## ZrPd2O6 (P-31m), Ag substituting for Pd, 1 in 6
PBEsol+SOC results
remark: doubtful
total spin moment ms of the cell: 0.479 Bohr magnetons
largest single-site spin moment (m_max): 0.157 Bohr magnetons
maximum absolute m_orb over all atomic sites: 0.021 Bohr magnetons

## Al₂GaBAs₄ (Pmm2), neutral antisite As on the Al sublattice, 64 atoms/cell
B3PW91 results
total spin moment ms of the cell: 0.000 Bohr magnetons
largest single-site spin moment (m_max): 0.000 Bohr magnetons

## Ga₅As₄Sb (I-4), neutral antisite Ga on the Sb sublattice, 40 atoms/cell
DSH results
remark: doubtful
total spin moment ms of the cell: 2 Bohr magnetons

## CrLiRbO₄ (P31c), F atom occupying an O lattice site (5-fold site), F doping level: 4.17%
r2SCAN+rVV10 results
total spin moment ms of the cell: 1 Bohr magnetons
largest single-site spin moment (m_max): 0.831 Bohr magnetons

## calcium hexafluoroplumbate (CaPbF₆) (Fm-3m), vanadium atom occupying a Pb lattice site, sublattice concentration 1/4
GGA-PBEsol results
remark: doubtful: the moment doesn't fit the electron count, so bands are partly filled on this k-mesh
total spin moment ms of the cell: 0.896 Bohr magnetons
largest single-site spin moment (m_max): 0.844 Bohr magnetons

## Zn₄FeHf (F-43m), Ta atom occupying a Hf lattice site, sublattice concentration 1/4
OFR2 results
remark: doubtful: the moment doesn't fit the electron count, so bands are partly filled on this k-mesh
total spin moment ms of the cell: 4.698 Bohr magnetons
largest single-site spin moment (m_max): 2.139 Bohr magnetons

## SnGa₂ZnN₄ (Pmm2), neutral native N interstitial, 32 atoms/cell
GGA-PBEsol results
total spin moment ms of the cell: 1.012 Bohr magnetons
largest single-site spin moment (m_max): 0.206 Bohr magnetons

## Zn₃MgSe₄ (P-43m), neutral Mg monovacancy, 32 atoms/cell
HSE results
remark: doubtful
total spin moment ms of the cell: 0.250 Bohr magnetons
largest single-site spin moment (m_max): 0.033 Bohr magnetons

## Ca2PtO4 (Pbam), N substituting for O (next to 2 Pt), 1 in 16
r²SCAN results
total spin moment ms of the cell: 1 Bohr magnetons
largest single-site spin moment (m_max): 0.546 Bohr magnetons

## tetragonal ADA (H₆AsNO₄), W atom occupying an As lattice site, sublattice concentration 1/4
r²SCAN results
total spin moment ms of the cell: 1 Bohr magnetons

## α-nickel molybdate (C2/m), Pt atom occupying a Mo lattice site (site 1 of 2), sublattice concentration 1/4
r²SCAN results
total spin moment ms of the cell: 8 Bohr magnetons
largest single-site spin moment (m_max): 1.646 Bohr magnetons

## In₄Se₃S (R3m), Sn atom occupying an In lattice site (site 1 of 4), sublattice concentration 1/16
DFT-LDA results
remark: doubtful: the moment doesn't fit the electron count, so bands are partly filled on this k-mesh
total spin moment ms of the cell: 0.558 Bohr magnetons
largest single-site spin moment (m_max): 0.129 Bohr magnetons